First-principles data

When InGaS2 (P-3m1) (on the lattice of InGaSe2) is calculated with PET-OMat-S+D3(BJ) (machine-learned potential), the lowest optical phonon at the zone centre (negative if imaginary) is 15.03 cm⁻¹.

We ran r²SCAN on D022 TaAl<sub>3</sub> (I4/mmm, #139) and found that its lowest optical phonon at the zone centre (negative if imaginary) is 164.6 cm⁻¹.

We ran SevenNet-l3i5 (machine-learned potential) on Mn<sub>4</sub>FeNiB<sub>4</sub> (C2/m, #12) and found that its lowest optical phonon at the zone centre (negative if imaginary) is 116.8 cm⁻¹.

When Sn<sub>3</sub>N<sub>4</sub> (I-43d, #220) is calculated with LDA, the lowest optical phonon at the zone centre (negative if imaginary) is 89.24 cm⁻¹.

When Y<sub>2</sub>BiO<sub>2</sub> (I4/mmm, #139) (biaxially strained by +1.5% in the (001) plane, cell otherwise fixed) is calculated with PET-OMAD-S (machine-learned potential), the lowest optical phonon at the zone centre (negative if imaginary) is 52.63 cm⁻¹.

When a sheet of Sb2Te3 (+1% biaxial strain in its plane) is calculated with PBE, the lowest optical phonon at the zone centre (negative if imaginary) is 44.01 cm⁻¹.

We ran PBE+D3 on Cs<sub>2</sub>LiInBr<sub>6</sub> (Fm-3m, #225) and found that its lowest optical phonon at the zone centre (negative if imaginary) is 34.53 cm⁻¹.

When Rb2TeCl3I3 (R3m) is calculated with PET-OMat-S (machine-learned potential), the lowest optical phonon at the zone centre (negative if imaginary) is -29.36 cm⁻¹.

When Ga4Al2P3As3 (Pm) is calculated with PET-OMat-S (machine-learned potential), the lowest optical phonon at the zone centre (negative if imaginary) is 61.65 cm⁻¹.

We ran r²SCAN on AlB2-type NbB<sub>2</sub> and found that its lowest optical phonon at the zone centre (negative if imaginary) is 427.1 cm⁻¹.

When InY<sub>4</sub>AlN<sub>6</sub> (P3m1, #156) is calculated with PET-OMat-S (machine-learned potential), the lowest optical phonon at the zone centre (negative if imaginary) is 55.90 cm⁻¹.

We ran EAM (force field) on Ag<sub>2</sub>Al<sub>3</sub> (P-3m1, #164) and found that its lowest optical phonon at the zone centre (negative if imaginary) is 52.78 cm⁻¹.

When Mo<sub>3</sub>Fe<sub>3</sub>Ga<sub>2</sub> (R-3m, #166) is calculated with MACE-MPA-0 (machine-learned potential), the lowest optical phonon at the zone centre (negative if imaginary) is 86.83 cm⁻¹.

We ran PET-MAD-S 1.6 (machine-learned potential) on Cu<sub>2</sub>GaBS<sub>4</sub> (I-4, #82) and found that its lowest optical phonon at the zone centre (negative if imaginary) is 86.27 cm⁻¹.

When ScCuTe2 (P3m1) (+1% uniaxial strain along [11-20]) is calculated with PBE, the lowest optical phonon at the zone centre (negative if imaginary) is 65.43 cm⁻¹.

We ran PBEsol on Na<sub>5</sub>Cl<sub>4</sub>Br (R-3m, #166) and found that its lowest optical phonon at the zone centre (negative if imaginary) is 46.93 cm⁻¹, its mean electronic relative permittivity is 2.651, its long-wavelength refractive index (mean over directions) is 1.628 and its birefringence (extraordinary less ordinary index) is -0.004.

When Pt3Pd4NiSi8 (Pm) is calculated with MACE-MPA-0 (machine-learned potential), the lowest optical phonon at the zone centre (negative if imaginary) is 54.69 cm⁻¹.

We ran MEAM (force field) on wurtzite AlN (P63mc) (-1.6% biaxial strain in the (0001) plane) and found that its lowest optical phonon at the zone centre (negative if imaginary) is 174.1 cm⁻¹.

We ran PBEsol on GaAlAs<sub>2</sub> (P3m1, #156) (ε<sub>biax</sub> = -0.8% in the (0001) plane) and found that its lowest optical phonon at the zone centre (negative if imaginary) is 59.32 cm⁻¹.

When InGaSe<sub>2</sub> (R3m, #160) (same cell size and shape as InGaS<sub>2</sub>) is calculated with PBE+D3(BJ), the lowest optical phonon at the zone centre (negative if imaginary) is 47.75 cm⁻¹.

We ran LDA on half-Heusler HfCoBi (F-43m) and found that its lowest optical phonon at the zone centre (negative if imaginary) is 154.8 cm⁻¹.

When Bi<sub>2</sub>InN<sub>3</sub> (I4/mmm, #139) is calculated with PET-OMAD-S (machine-learned potential), the lowest optical phonon at the zone centre (negative if imaginary) is -192.6 cm⁻¹.

When Ge<sub>3</sub>Si<sub>5</sub> (Amm2, #38) (-0.8% uniaxial strain parallel to [010]) is calculated with r²SCAN, the lowest optical phonon at the zone centre (negative if imaginary) is 81.55 cm⁻¹.

We ran PET-MAD-S 1.6 (machine-learned potential) on Sn<sub>3</sub>GeC<sub>2</sub> (Imm2, #44) and found that its lowest optical phonon at the zone centre (negative if imaginary) is 46.05 cm⁻¹.